formula & case & method & remark & result \\
\hline
gas-phase protolysis SiH3N(CH3)2 + CH3CH(CH3)OH → SiH2(N(CH3)2)(OCH(CH3)2) + H2 & - & transition-state theory with Eckart tunneling on ωB97M-V//ωB97X-D3(BJ) & this method missed its lab check on rates & log10(k∞/cm³ molecule⁻¹ s⁻¹) at 100 °C -30.8; log10(k∞/cm³ molecule⁻¹ s⁻¹) at 200 °C -27.8; log10(k∞/cm³ molecule⁻¹ s⁻¹) at 300 °C -25.8; log10(k∞/cm³ molecule⁻¹ s⁻¹) at 400 °C -24.3 \\
protolysis reaction RuF5(g) + (CH3)2NNH2(g) → Ru(CH3N(CH3)NH)F4(g) + HF(g) & - & transition-state theory with Eckart tunneling on ωB97M-V//ωB97X-D3(BJ) & this method missed its lab check on rates; in ωB97M-V at 300 °C it's limited by collisions, so only an upper bound; needs a change of spin, so may be far slower; overstated, as the saddle lies below the reactants & log10 of the high-pressure-limit rate constant (cm³ molecule⁻¹ s⁻¹) at 100 °C on the quartet surface -9.5; log10 of the high-pressure-limit rate constant (cm³ molecule⁻¹ s⁻¹) at 200 °C on the quartet surface -9.4; log10 of the high-pressure-limit rate constant (cm³ molecule⁻¹ s⁻¹) at 300 °C on the quartet surface -9.4; log10 of the high-pressure-limit rate constant (cm³ molecule⁻¹ s⁻¹) at 400 °C on the quartet surface -9.4 \\
Rh(hfac)(CO)2(g) + HI(g) → RhI(CO)2(g) + Hhfac(g) & Hhfac: hexafluoroacetylacetone (enol), hfac: hexafluoroacetylacetonate & transition-state theory with Eckart tunneling on PW6B95-D3(BJ)//ωB97X-D3(BJ) & the same calculation in ωB97M-V missed its lab check on rates & log10(k∞/cm³ molecule⁻¹ s⁻¹) at 100 °C -21.4; log10(k∞/cm³ molecule⁻¹ s⁻¹) at 200 °C -19.5; log10(k∞/cm³ molecule⁻¹ s⁻¹) at 300 °C -18.3; log10(k∞/cm³ molecule⁻¹ s⁻¹) at 400 °C -17.4 \\
the gas-phase protolysis AlH(CH3)2 + HBr → AlH(CH3)Br + CH4 & - & transition-state theory with Eckart tunneling on ωB97M-V//ωB97X-D3(BJ) & this method missed its lab check on rates & log10(k∞/cm³ molecule⁻¹ s⁻¹) at 100 °C -13.8; log10(k∞/cm³ molecule⁻¹ s⁻¹) at 200 °C -13.6; log10(k∞/cm³ molecule⁻¹ s⁻¹) at 300 °C -13.5; log10(k∞/cm³ molecule⁻¹ s⁻¹) at 400 °C -13.3 \\
reaction of Si(CH3)3(OH) with H2O to form Si(CH3)2(OH)2 and CH4 in the gas phase & - & transition-state theory with Eckart tunneling on CCSD(T)//ωB97X-D3(BJ) & the same calculation in ωB97M-V missed its lab check on rates & log10(k∞/cm³ molecule⁻¹ s⁻¹) at 100 °C -40.3; log10(k∞/cm³ molecule⁻¹ s⁻¹) at 200 °C -35.0; log10(k∞/cm³ molecule⁻¹ s⁻¹) at 300 °C -31.4; log10(k∞/cm³ molecule⁻¹ s⁻¹) at 400 °C -28.9 \\
reaction of Ta(CH3)3(OH)Cl with H2O to form Ta(CH3)3(OH)2 and HCl in the gas phase & - & transition-state theory with Eckart tunneling on PW6B95-D3(BJ)//ωB97X-D3(BJ) & the same calculation in ωB97M-V missed its lab check on rates & log10(k∞/cm³ molecule⁻¹ s⁻¹) at 100 °C -18.5; log10(k∞/cm³ molecule⁻¹ s⁻¹) at 200 °C -17.4; log10(k∞/cm³ molecule⁻¹ s⁻¹) at 300 °C -16.6; log10(k∞/cm³ molecule⁻¹ s⁻¹) at 400 °C -16.0 \\
reaction of Al(CH3)2F with HF to form Al(CH3)F2 and CH4 in the gas phase & - & transition-state theory with Eckart tunneling on ωB97M-V//ωB97X-D3(BJ) & this method missed its lab check on rates; overstated, as the saddle lies below the reactants & log10(k∞/cm³ molecule⁻¹ s⁻¹) at 100 °C -10.5; log10(k∞/cm³ molecule⁻¹ s⁻¹) at 200 °C -11.0; log10(k∞/cm³ molecule⁻¹ s⁻¹) at 300 °C -11.3; log10(k∞/cm³ molecule⁻¹ s⁻¹) at 400 °C -11.5 \\
the gas-phase ligand exchange ReCl5 + SiH3N(CH3)2 → Re(N(CH3)2)Cl4 + SiH3Cl & - & transition-state theory with Eckart tunneling on r2SCAN-D4//ωB97X-D3(BJ) & not checked against measurements; overstated, as the saddle lies below the reactants; strong spin-orbit coupling is left out & log10(k∞/cm³ molecule⁻¹ s⁻¹) at 100 °C -15.8; log10(k∞/cm³ molecule⁻¹ s⁻¹) at 200 °C -15.9; log10(k∞/cm³ molecule⁻¹ s⁻¹) at 300 °C -15.9; log10(k∞/cm³ molecule⁻¹ s⁻¹) at 400 °C -15.9 \\
gas-phase protolysis Pt(acac)2 + H2O2 → Pt(acac)(OOH) + Hacac & Hacac: acetylacetone (enol), acac: acetylacetonate & transition-state theory with Eckart tunneling on PBE0-D3(BJ)//ωB97X-D3(BJ) & the same calculation in ωB97M-V missed its lab check on rates; in ωB97M-V at 300 °C it's limited by the products' separation, so only an upper bound; part of the path wasn't followed, so the barrier may be higher; a far lower saddle may exist; a second search found a slower path, over a saddle & log10(k∞/cm³ molecule⁻¹ s⁻¹) at 100 °C -25.5; log10(k∞/cm³ molecule⁻¹ s⁻¹) at 200 °C -21.5; log10(k∞/cm³ molecule⁻¹ s⁻¹) at 300 °C -19.0; log10(k∞/cm³ molecule⁻¹ s⁻¹) at 400 °C -17.3 \\
gas-phase oxidative addition of H2O to Ir(Me-amd)(CO) to give IrH(Me-amd)(OH)(CO) & Me-amd: N,N'-dimethylacetamidinate & transition-state theory with Eckart tunneling on PW6B95-D3(BJ)//ωB97X-D3(BJ) & the same calculation in ωB97M-V missed its lab check on rates; overstated, as the saddle lies below the reactants; may be far slower at low pressure & log10(k∞/cm³ molecule⁻¹ s⁻¹) at 100 °C -10.3; log10(k∞/cm³ molecule⁻¹ s⁻¹) at 200 °C -11.0; log10(k∞/cm³ molecule⁻¹ s⁻¹) at 300 °C -11.5; log10(k∞/cm³ molecule⁻¹ s⁻¹) at 400 °C -11.8 \\
metathesis reaction AlF3 + BBr3 → AlBrF2 + BBr2F in the gas phase & - & transition-state theory with Eckart tunneling on CCSD(T)//ωB97X-D3(BJ) & not checked against measurements; in ωB97M-V at 300 °C it's limited by collisions, so only an upper bound; overstated, as the saddle lies below the reactants; its basis overbinds saddles with such heavy atoms, so the barrier is probably too low & log10(k∞/cm³ molecule⁻¹ s⁻¹) at 100 °C -9.6; log10(k∞/cm³ molecule⁻¹ s⁻¹) at 200 °C -9.5; log10(k∞/cm³ molecule⁻¹ s⁻¹) at 300 °C -9.5; log10(k∞/cm³ molecule⁻¹ s⁻¹) at 400 °C -9.8 \\
the gas-phase ligand exchange Cu(acac)2 + SiH2I2 → Cu(acac)I + SiH2IOC(CH3)(CHC(CH3)(O)) & acac: acetylacetonate & transition-state theory with Eckart tunneling on PW6B95-D3(BJ)//ωB97X-D3(BJ) & not checked against measurements; part of the path wasn't followed, so the barrier may be higher & log10(k∞/cm³ molecule⁻¹ s⁻¹) at 100 °C -19.5; log10(k∞/cm³ molecule⁻¹ s⁻¹) at 200 °C -18.8; log10(k∞/cm³ molecule⁻¹ s⁻¹) at 300 °C -18.3; log10(k∞/cm³ molecule⁻¹ s⁻¹) at 400 °C -17.9 \\
gas-phase protolysis MoHCp(CO)3 + CH3OH → MoH(CH3O)(CO)3 + CpH & - & transition-state theory with Eckart tunneling on ωB97M-V//ωB97X-D3(BJ) (ωB97X-V for some structures) & this method missed its lab check on rates & log10(k∞/cm³ molecule⁻¹ s⁻¹) at 100 °C -36.7; log10(k∞/cm³ molecule⁻¹ s⁻¹) at 200 °C -31.9; log10(k∞/cm³ molecule⁻¹ s⁻¹) at 300 °C -28.8; log10(k∞/cm³ molecule⁻¹ s⁻¹) at 400 °C -26.5 \\
the gas-phase protolysis GeH2(OCH3)2 + CH3OH → GeH(OCH3)3 + H2 & - & transition-state theory with Eckart tunneling on PBE0-D3(BJ)//ωB97X-D3(BJ) & the same calculation in ωB97M-V missed its lab check on rates & log10(k∞/cm³ molecule⁻¹ s⁻¹) at 100 °C -32.6; log10(k∞/cm³ molecule⁻¹ s⁻¹) at 200 °C -28.9; log10(k∞/cm³ molecule⁻¹ s⁻¹) at 300 °C -26.4; log10(k∞/cm³ molecule⁻¹ s⁻¹) at 400 °C -24.6 \\
the gas-phase oxidative addition MoI4 + CH3OH → MoH(CH3O)I4 & - & transition-state theory with Eckart tunneling on r2SCAN-D4//ωB97X-D3(BJ) & the same calculation in ωB97M-V missed its lab check on rates; spin-contaminated; needs a change of spin, so may be far slower; may be far slower at low pressure; a path in another spin may be far faster & decadic logarithm of the infinite-pressure rate coefficient in cm³ s⁻¹ molecule⁻¹ for the singlet route at 100 °C -35.7; decadic logarithm of the infinite-pressure rate coefficient in cm³ s⁻¹ molecule⁻¹ for the singlet route at 200 °C -31.1; decadic logarithm of the infinite-pressure rate coefficient in cm³ s⁻¹ molecule⁻¹ for the singlet route at 300 °C -27.9; decadic logarithm of the infinite-pressure rate coefficient in cm³ s⁻¹ molecule⁻¹ for the singlet route at 400 °C -25.7 \\
gas-phase protolysis MnCp2 + HBr → MnCpBr + CpH & - & transition-state theory with Eckart tunneling on PW6B95-D3(BJ)//ωB97X-D3(BJ) & the same calculation in ωB97M-V missed its lab check on rates; a ground state's spin is unsure & log10(k∞/cm³ molecule⁻¹ s⁻¹) at 100 °C -14.7; log10(k∞/cm³ molecule⁻¹ s⁻¹) at 200 °C -14.3; log10(k∞/cm³ molecule⁻¹ s⁻¹) at 300 °C -14.1; log10(k∞/cm³ molecule⁻¹ s⁻¹) at 400 °C -13.9 \\
the gas-phase oxidative addition IrCl(CO)3 + HI → IrHClI(CO)3 & - & transition-state theory with Eckart tunneling on PW6B95-D3(BJ)//ωB97X-D3(BJ) & the same calculation in ωB97M-V missed its lab check on rates; may be far slower at low pressure & log10(k∞/cm³ molecule⁻¹ s⁻¹) at 100 °C -18.2; log10(k∞/cm³ molecule⁻¹ s⁻¹) at 200 °C -17.3; log10(k∞/cm³ molecule⁻¹ s⁻¹) at 300 °C -16.7; log10(k∞/cm³ molecule⁻¹ s⁻¹) at 400 °C -16.2 \\
MoI4 + SiH2Cl2 → Mo(SiHCl2)I3 + HI (silylation, gas phase) & - & transition-state theory with Eckart tunneling on PW6B95-D3(BJ)//ωB97X-D3(BJ) (ωB97X-V for some structures) & not checked against measurements & log10(k∞/cm³ molecule⁻¹ s⁻¹) at 100 °C -29.0; log10(k∞/cm³ molecule⁻¹ s⁻¹) at 200 °C -25.9; log10(k∞/cm³ molecule⁻¹ s⁻¹) at 300 °C -23.9; log10(k∞/cm³ molecule⁻¹ s⁻¹) at 400 °C -22.4 \\
the gas-phase protolysis W(CH3O)F5 + CH3OH → W(CH3O)2F4 + HF & - & transition-state theory with Eckart tunneling on PBE0-D3(BJ)//ωB97X-D3(BJ) & the same calculation in ωB97M-V missed its lab check on rates & log10(k∞/cm³ molecule⁻¹ s⁻¹) at 100 °C -23.3; log10(k∞/cm³ molecule⁻¹ s⁻¹) at 200 °C -21.6; log10(k∞/cm³ molecule⁻¹ s⁻¹) at 300 °C -20.5; log10(k∞/cm³ molecule⁻¹ s⁻¹) at 400 °C -19.7 \\
gas-phase reaction WF6 + SiCl(OSiH3)3 → WClF5 + SiF(OSiH3)3 & second reactant: a molecular model of a chloride; surface modeled: silica & transition-state theory with Eckart tunneling on PBE0-D3(BJ)//ωB97X-D3(BJ) & not checked against measurements & log10(k∞/cm³ molecule⁻¹ s⁻¹) at 100 °C -33.8; log10(k∞/cm³ molecule⁻¹ s⁻¹) at 200 °C -30.1; log10(k∞/cm³ molecule⁻¹ s⁻¹) at 300 °C -27.6; log10(k∞/cm³ molecule⁻¹ s⁻¹) at 400 °C -25.8 \\
metathesis reaction AlH(CH3)2 + SiH(CH3)3 → AlH2(CH3) + Si(CH3)4 in the gas phase & - & transition-state theory with Eckart tunneling on PW6B95-D3(BJ)//ωB97X-D3(BJ) & not checked against measurements & log10(k∞/cm³ molecule⁻¹ s⁻¹) at 100 °C -27.4; log10(k∞/cm³ molecule⁻¹ s⁻¹) at 200 °C -24.8; log10(k∞/cm³ molecule⁻¹ s⁻¹) at 300 °C -23.1; log10(k∞/cm³ molecule⁻¹ s⁻¹) at 400 °C -21.8 \\
gas-phase protolysis SiH(N(CH3)2)3 + HBr → SiBr(N(CH3)2)3 + H2 & - & transition-state theory with Eckart tunneling on r2SCAN-D4//ωB97X-D3(BJ) & the same calculation in ωB97M-V missed its lab check on rates & log10(k∞/cm³ molecule⁻¹ s⁻¹) at 100 °C -25.3; log10(k∞/cm³ molecule⁻¹ s⁻¹) at 200 °C -22.7; log10(k∞/cm³ molecule⁻¹ s⁻¹) at 300 °C -21.0; log10(k∞/cm³ molecule⁻¹ s⁻¹) at 400 °C -19.8 \\
O + Zn(CH3)2 → OH + Zn(CH2)(CH3) (abstraction, gas phase) & - & transition-state theory with Eckart tunneling on PW6B95-D3(BJ)//ωB97X-D3(BJ) & in ωB97M-V at 300 °C it's limited by collisions, so only an upper bound; overstated, as the saddle lies below the reactants; the pair may be trapped as a complex & log10(k∞/cm³ molecule⁻¹ s⁻¹) at 100 °C -9.2; log10(k∞/cm³ molecule⁻¹ s⁻¹) at 200 °C -9.2; log10(k∞/cm³ molecule⁻¹ s⁻¹) at 300 °C -9.1; log10(k∞/cm³ molecule⁻¹ s⁻¹) at 400 °C -9.1 \\
abstraction reaction SiH2I2 + GeH3 → SiH2I + GeH3I in the gas phase & - & transition-state theory with Eckart tunneling on CCSD(T)//ωB97X-D3(BJ) & this method's rates of abstraction were about tenfold off measurements; its basis overbinds saddles with such heavy atoms, so the barrier is probably too low & log10(k∞/cm³ molecule⁻¹ s⁻¹) at 100 °C -16.5; log10(k∞/cm³ molecule⁻¹ s⁻¹) at 200 °C -15.7; log10(k∞/cm³ molecule⁻¹ s⁻¹) at 300 °C -15.2; log10(k∞/cm³ molecule⁻¹ s⁻¹) at 400 °C -14.8 \\
gas-phase ligand transfer Co(acac)2 + SiH2I2 -> Co(acac)I + SiH2IOC(CH3)(CHC(CH3)(O)) & acac: acetylacetonate & transition-state theory with Eckart tunneling on ωB97M-V//ωB97X-D3(BJ) & not checked against measurements & log10(k∞/cm³ molecule⁻¹ s⁻¹) at 100 °C -18.0; log10(k∞/cm³ molecule⁻¹ s⁻¹) at 200 °C -17.6; log10(k∞/cm³ molecule⁻¹ s⁻¹) at 300 °C -17.3; log10(k∞/cm³ molecule⁻¹ s⁻¹) at 400 °C -17.1 \\
gas-phase abstraction Al(CH3CH(CH3)O)(CH3)2 + Cl → Al(CH3CH(CH3)O)(CH2)(CH3) + HCl & - & transition-state theory with Eckart tunneling on r2SCAN-D4//ωB97X-D3(BJ) & overstated, as the saddle lies below the reactants; the pair may be trapped as a complex & log10(k∞/cm³ molecule⁻¹ s⁻¹) at 100 °C -9.4; log10(k∞/cm³ molecule⁻¹ s⁻¹) at 200 °C -9.3; log10(k∞/cm³ molecule⁻¹ s⁻¹) at 300 °C -9.3; log10(k∞/cm³ molecule⁻¹ s⁻¹) at 400 °C -9.3 \\
protolysis reaction NbCl5(g) + CH3C(O)OH(g) → Nb(CH3C(O)O)Cl4(g) + HCl(g) & - & transition-state theory with Eckart tunneling on PW6B95-D3(BJ)//ωB97X-D3(BJ) & the same calculation in ωB97M-V missed its lab check on rates; overstated, as the saddle lies below the reactants & log10(k∞/cm³ molecule⁻¹ s⁻¹) at 100 °C -14.1; log10(k∞/cm³ molecule⁻¹ s⁻¹) at 200 °C -14.1; log10(k∞/cm³ molecule⁻¹ s⁻¹) at 300 °C -14.0; log10(k∞/cm³ molecule⁻¹ s⁻¹) at 400 °C -13.9 \\
reaction of Sn(NH2)Cl3 with NH3 to form Sn(NH2)2Cl2 and HCl in the gas phase & - & transition-state theory with Eckart tunneling on PBE0-D3(BJ)//ωB97X-D3(BJ) & the same calculation in ωB97M-V missed its lab check on rates & log10(k∞/cm³ molecule⁻¹ s⁻¹) at 100 °C -19.5; log10(k∞/cm³ molecule⁻¹ s⁻¹) at 200 °C -18.0; log10(k∞/cm³ molecule⁻¹ s⁻¹) at 300 °C -17.1; log10(k∞/cm³ molecule⁻¹ s⁻¹) at 400 °C -16.6 \\
the gas-phase abstraction SiH(CH3)3 + CF3 → Si(CH3)3 + CHF3 & - & transition-state theory with Eckart tunneling on CCSD(T)//ωB97X-D3(BJ) & this method's rates of abstraction were about tenfold off measurements & log10(k∞/cm³ molecule⁻¹ s⁻¹) at 100 °C -16.3; log10(k∞/cm³ molecule⁻¹ s⁻¹) at 200 °C -15.8; log10(k∞/cm³ molecule⁻¹ s⁻¹) at 300 °C -15.4; log10(k∞/cm³ molecule⁻¹ s⁻¹) at 400 °C -15.0 \\
metathesis reaction NbBr5 + SiCl4 → NbBr4Cl + SiBrCl3 in the gas phase & - & transition-state theory with Eckart tunneling on PBE0-D3(BJ)//ωB97X-D3(BJ) & not checked against measurements & log10(k∞/cm³ molecule⁻¹ s⁻¹) at 100 °C -27.9; log10(k∞/cm³ molecule⁻¹ s⁻¹) at 200 °C -25.2; log10(k∞/cm³ molecule⁻¹ s⁻¹) at 300 °C -23.5; log10(k∞/cm³ molecule⁻¹ s⁻¹) at 400 °C -22.2 \\
gas-phase reaction Hf(N(CH3)2)3Cp + Si(NH2)4 → Hf(N(CH3)2)3(NH2) + Si(NH2)3(cyclo[CHCHCHCHCH]) & second reactant: a molecular model of an amino group; surface modeled: silicon nitride & transition-state theory with Eckart tunneling on ωB97M-V//ωB97X-D3(BJ) & not checked against measurements; another of the model's groups binds in the highest saddle, which may lie too low & log10(k∞/cm³ molecule⁻¹ s⁻¹) at 100 °C -29.2; log10(k∞/cm³ molecule⁻¹ s⁻¹) at 200 °C -26.7; log10(k∞/cm³ molecule⁻¹ s⁻¹) at 300 °C -25.1; log10(k∞/cm³ molecule⁻¹ s⁻¹) at 400 °C -24.0 \\
the gas-phase protolysis SiH2I2 + CH3SH → SiHI2SCH3 + H2 & - & transition-state theory with Eckart tunneling on CCSD(T)//ωB97X-D3(BJ) & the same calculation in ωB97M-V missed its lab check on rates; its basis overbinds saddles with such heavy atoms, so the barrier is probably too low & log10(k∞/cm³ molecule⁻¹ s⁻¹) at 100 °C -38.6; log10(k∞/cm³ molecule⁻¹ s⁻¹) at 200 °C -33.7; log10(k∞/cm³ molecule⁻¹ s⁻¹) at 300 °C -30.4; log10(k∞/cm³ molecule⁻¹ s⁻¹) at 400 °C -28.0 \\